Calculated properties

compound; symmetry; system; theory; mean distance to the closest neighbouring atom [Å]; d_min(Mg–first shell) [Å]; distance from magnesium to the furthest atom in its first coordination sphere [Å]
MgTiO3; C2/m; +3% biaxial strain in the (001) plane, other dimensions held; PBE; 1.929; 1.975; 2.034